Q: What does HSE06 on r2SCAN+rVV10 geometries give for tetragonal (P42/nmc) Hf0.5Zr0.5O2 with Gd on 12.5% of the cation sites, Ge on 6.25% of the cation sites and compensating vacancies on 3.12% of the O sites (stress-free, one quasi-random Hf13Zr13Gd4Ge2O62 cell) (remark: not checked against measurements; 4f levels left out)?
A: The shift of the highest occupied level from its position in the polar Pca2_1 phase, using anion alignment is 0.05 eV and the ΔE_CBM vs polar Pca21 phase (anion alignment) is 0.33 eV.

Q: What does binary-encounter-Bethe (BEB) theory on Hartree-Fock orbitals with an ωB97M-V threshold give for gaseous NH3 (name: ammonia) (remark: not checked against measurements)?
A: The electron-impact TICS at 100 eV is 3.03 Å², the electron-impact TICS at 200 eV is 2.46 Å², the electron-impact TICS at 500 eV is 1.47 Å² and the electron-impact TICS at 1000 eV is 0.894 Å².

Task: estimate the B3LYP-D4/C-PCM result for the aqueous Si(OH)3-NHCH3 + OH⁻ reaction (Si–N cleavage, SiCN cluster model) (extra explicit waters: 3, etchant: 1 M, mechanism: associative) (remark: this method missed its lab check; ωB97M-V's Si-N barriers are far below those from measured etch rates).
Answer: G(top) − G(bottom) at 25 °C for the two points that set the ωB97M-V barrier 60.8 kJ/mol

Task: estimate the LAK on r2SCAN geometries result for an O atom (neighbours Ga at 1.90 Å (which has 4 O), Ga at 1.91 Å (4 O), In at 2.25 Å (4 O), Zn at 2.48 Å (5 O); 3.08 Å from the defect) at an O vacancy (charge +1; the missing O was bonded to 1 In and 1 Ga; nearest metals Ga at 1.9 Å, In at 1.9 Å, Ga at 2.7 Å, Zn at 3.0 Å and Ga at 3.6 Å) in a-In–Ga–Zn–O with cation ratio In:Ga:Zn = 1:4:1 (remark: not checked against measurements; a learned potential made the glass; this form is never the stable one in HSE06).
Answer: ¹⁷O a_iso -65.8 MHz, principal value of A(¹⁷O) with the smallest magnitude -53.1 MHz, ¹⁷O hyperfine principal value (intermediate in magnitude) -53.4 MHz and largest-magnitude ¹⁷O A-tensor principal component -90.9 MHz

Q: What does r2SCAN+rVV10 give for Ni adatom on free-standing N-doped monovacancy graphene, with the 3 atoms around the C vacancy replaced by N (saddle-point geometry for through-sheet diffusion)?
A: The magnitude of z relative to the sheet midplane is 0.00 Å, the net Bader charge of Ni is 0.83 e, the Hirshfeld spin moment of Ni is 0.77 μB, the net spin moment is 1 μB, the minimum Ni–N distance is 1.71 Å and the energy penalty for distorting the sheet is 1.42 eV.

Task: estimate the DD-PBE0 on HSE06 geometries result for a pair made of an iron dopant on a gallium site and the gallium vacancy in GaN (charge -2, spin 3, about C1 symmetry, nucleus: Ga with 4 N at 1.86 to 1.98 Å, 3.13 Å from the atom with the most spin, mean of 2 alike).
Answer: C_Q(⁶⁹Ga) -24.0 MHz and N↑ − N↓ in the atom's Voronoi cell 0.023 electrons

Q: What does rev-vdW-DF2 give for the reaction Ru(C2H5)Cp(CO)2* → Ru(C2H4)Cp(CO)2* + H* on Ru(0001) (remark: this method missed its lab check)?
A: The activation energy from the adsorbed reactant is 0.70 eV and the E_TS − E(gas-phase reactant) is -2.11 eV.

Q: What does rev-vdW-DF2 give for the loss of one H atom from adsorbed CH2CC to the Cu(111) surface, leaving CHCC* and H*?
A: The C-H bond length in the transition state (breaking bond) is 1.76 Å, the imaginary frequency of the transition state (magnitude, rigid slab) is 1022 cm^-1, the net atomic Bader charges summed over the adsorbate in the transition state is -0.96 e and the ZPE(TS) − ZPE(reactant state) is -0.18 eV.

Task: estimate the HSE06 result for an N vacancy near the Si3N4/Al0.25Ga0.75N interface, polar faces of Al0.25Ga0.75N (interface 2, Al0.25Ga0.75N (000-1) (N face)/amorphous Si3N4, d = 5.3 Å into the Si3N4, site bonded to 3 Si atoms) (remark: one site in one model; includes a wider rearrangement of the stack; a lower state of another sort isn't counted; this method missed its lab check).
Answer: effective U for charge state +1 2.73 eV and effective U for charge state 0 -1.67 eV

Task: estimate the r2SCAN+rVV10 result for the reaction Hf(NMe2)4 → C8H23HfN4* + H* (by C-H scission; Hf(NMe2)4 = tetrakis(dimethylamido)hafnium) at a full inhibitor layer of acetylacetone (enol) (bound by Hacac → C5H7O2* + ½ H2; 2.7 per nm²) on bare Co(0001) surface (cell footprint 1.47 nm²) (remark: not checked against measurements; from a constrained structure, not a true saddle; the inhibitors move aside, over an unknown barrier).
Answer: TS energy relative to separated reactants 1.17 eV and E_a from the adsorbed state 1.92 eV

Q: What does HSE06 on r2SCAN geometries give for an O atom (bonded to 4 In at 2.15 to 2.22 Å) in amorphous ternary oxide containing indium and zinc in a mole ratio of 2 to 1 (pristine, quenched model 2) (remark: such values missed their lab check; a learned potential made the glass; the sign means little, as η is near 1)?
A: The electric quadrupole coupling constant C_Q of the O-17 nucleus is -1.99 MHz.

Q: What does PBEsol give for diffusion of the Al vacancy along the metastable form of the coincidence interface of Al-terminated θ-CuAl2(001) with N-terminated WC-type TaN(0001) (commensurate 3:15 interface supercell, rotated 15°, TaN strained 0.1%/-3.7%) (remark: the same calculation in r2SCAN missed its lab check; an idealized interface; the clean interface may be only metastable; a lower structure may exist)?
A: The migration energy along [010] is 1.62 eV, the migration energy along [-100] is 1.62 eV, the minimum migration barrier over directions, relative to the bulk value is 1.10 eV and the migration barrier in the easiest direction minus the bulk's, plus the segregation energy is -0.19 eV.